DFT results

tetragonal AlMoO6V [P42nm, No. 102] by r2SCAN+U => upper limit of the phonon spectrum 839 cm-1, first moment of the normalized phonon density of states 415 cm-1, Debye temperature Θ_D based on the mean phonon frequency ⟨ω⟩ 796 K, largest gap in the vibrational density of states (VDOS) 17 cm-1, zero-point energy 77.1 meV per atom, gravimetric heat capacity at constant volume (298 K) 0.593 J/g·K
ZrFeSi [Pnma] by r2SCAN (remark: may be too low, without LO-TO splitting) => upper limit of the phonon spectrum 402 cm-1
orthorhombic B3H2Na3O7 [Pnma, No. 62] by r2SCAN => upper limit of the phonon spectrum 3421 cm-1, maximum longitudinal phonon frequency at the Gamma point 3421 cm-1, first moment of the normalized phonon density of states 691 cm-1, Debye temperature Θ_D based on the mean phonon frequency ⟨ω⟩ 1327 K, largest gap in the vibrational density of states (VDOS) 1764 cm-1, zero-point energy 128.6 meV per atom
orthorhombic BBaBiO4 [Pnma, No. 62] by r2SCAN => upper limit of the phonon spectrum 1373 cm-1, maximum longitudinal phonon frequency at the Gamma point 1373 cm-1, first moment of the normalized phonon density of states 403 cm-1, Debye temperature Θ_D based on the mean phonon frequency ⟨ω⟩ 774 K, largest gap in the vibrational density of states (VDOS) 292 cm-1, zero-point energy 75.0 meV per atom
C2H7GdO8S [P-1] by r2SCAN+rVV10 => upper limit of the phonon spectrum 3605 cm-1, maximum longitudinal phonon frequency at the Gamma point 3605 cm-1, first moment of the normalized phonon density of states 951 cm-1, Debye temperature Θ_D based on the mean phonon frequency ⟨ω⟩ 1824 K, largest gap in the vibrational density of states (VDOS) 1416 cm-1, zero-point energy 176.8 meV per atom
dehydroxylated pyrophyllite (Al2O11Si4) [P-1, No. 2] by r2SCAN+rVV10 => upper limit of the phonon spectrum 1253 cm-1, maximum longitudinal phonon frequency at the Gamma point 1253 cm-1, first moment of the normalized phonon density of states 549 cm-1, Debye temperature Θ_D based on the mean phonon frequency ⟨ω⟩ 1052 K, largest gap in the vibrational density of states (VDOS) 17 cm-1, zero-point energy 102.0 meV per atom
monoclinic KVO2(SeO4)·3H2O [P21, No. 4] by r2SCAN => upper limit of the phonon spectrum 3693 cm-1, maximum longitudinal phonon frequency at the Gamma point 3693 cm-1, first moment of the normalized phonon density of states 819 cm-1, Debye temperature Θ_D based on the mean phonon frequency ⟨ω⟩ 1570 K, largest gap in the vibrational density of states (VDOS) 1463 cm-1, zero-point energy 152.2 meV per atom
eta-CFe2 by r2SCAN => upper limit of the phonon spectrum 725 cm-1, first moment of the normalized phonon density of states 340 cm-1, Debye temperature Θ_D based on the mean phonon frequency ⟨ω⟩ 652 K, largest gap in the vibrational density of states (VDOS) 114 cm-1, zero-point energy 63.2 meV per atom, gravimetric heat capacity at constant volume (298 K) 0.473 J/g·K
hexagonal CoOSeSr [P63mc, No. 186] by r2SCAN => upper limit of the phonon spectrum 640 cm-1, first moment of the normalized phonon density of states 210 cm-1, Debye temperature Θ_D based on the mean phonon frequency ⟨ω⟩ 403 K, largest gap in the vibrational density of states (VDOS) 162 cm-1, zero-point energy 39.1 meV per atom, gravimetric heat capacity at constant volume (298 K) 0.371 J/g·K
hexagonal Ba5ClO15Re3 [P63cm, No. 185] by r2SCAN => upper limit of the phonon spectrum 942 cm-1, maximum longitudinal phonon frequency at the Gamma point 942 cm-1, first moment of the normalized phonon density of states 325 cm-1, Debye temperature Θ_D based on the mean phonon frequency ⟨ω⟩ 623 K, largest gap in the vibrational density of states (VDOS) 121 cm-1, zero-point energy 60.4 meV per atom
chalcopyrite CuGaSe2 by r2SCAN => upper limit of the phonon spectrum 261 cm-1, maximum longitudinal phonon frequency at the Gamma point 261 cm-1, first moment of the normalized phonon density of states 156 cm-1, Debye temperature Θ_D based on the mean phonon frequency ⟨ω⟩ 298 K, largest gap in the vibrational density of states (VDOS) 27 cm-1, zero-point energy 28.9 meV per atom [observed: Debye temperature = 262 K (chalcopyrite, low-temperature limit, T to 0 K)]
monoclinic ordered SiTe1.5S0.5 [Cm, No. 8] by r2SCAN+rVV10 => upper limit of the phonon spectrum 528 cm-1, maximum longitudinal phonon frequency at the Gamma point 522 cm-1
tetragonal F11Rh2Sr [I4/mcm, No. 140] by r2SCAN (remark: may be too low, without LO-TO splitting) => upper limit of the phonon spectrum 715 cm-1
ε-InSe by r2SCAN+rVV10 => upper limit of the phonon spectrum 228 cm-1, first moment of the normalized phonon density of states 131 cm-1, Debye temperature Θ_D based on the mean phonon frequency ⟨ω⟩ 252 K, largest gap in the vibrational density of states (VDOS) 37 cm-1, zero-point energy 24.4 meV per atom, gravimetric heat capacity at constant volume (298 K) 0.247 J/g·K [observed: InSe (hexagonal): Debye temperature = 190 K]
monoclinic O6Pd2Sn [C2/m, No. 12] by r2SCAN+rVV10 => upper limit of the phonon spectrum 634 cm-1, maximum longitudinal phonon frequency at the Gamma point 634 cm-1, first moment of the normalized phonon density of states 408 cm-1, Debye temperature Θ_D based on the mean phonon frequency ⟨ω⟩ 783 K, largest gap in the vibrational density of states (VDOS) 69 cm-1, zero-point energy 75.9 meV per atom
rhombohedral Ag4MgO6 [R-3m, No. 166] by r2SCAN (remark: has imaginary modes; may be too low, without LO-TO splitting) => upper limit of the phonon spectrum 584 cm-1